{"compound": "3C-CSi", "space_group": "F-43m", "system": "Ni_Si, 3C polytype, charge 0, spin 1, about Cs symmetry, nucleus: C with 3 Si at 1.86 to 1.89 Å and 1 Ni at 1.95 Å, 1.95 Å from the atom with the most spin", "method": "DD-PBE0 on HSE06 geometries", "isotropic ¹³C hyperfine coupling a [MHz]": 17.8, "axial ¹³C hyperfine coupling b (A∥ = a + 2b) [MHz]": 7.80, "net spin on the atom (in its Voronoi cell) [electrons]": 0.169}